DFT results

## Na2PdSe2 [Cmc21]
HSE06+D3 results
total magnetic moment per atom: 0.00 μB per atom

## Er2CoAl3 [P63/mmc]
DFT (r2SCAN) results
atomic volume: 18.3 Å^3/atom

## SrCaSi [Pnma, no. 62]
hybrid DFT (HSE06) results
theoretical bandgap: 0.85 eV

## claudetite I (diarsenic trioxide)
hybrid DFT (HSE06) results
theoretical bandgap: 5.02 eV
expt.: band gap = 4.0 eV (monoclinic)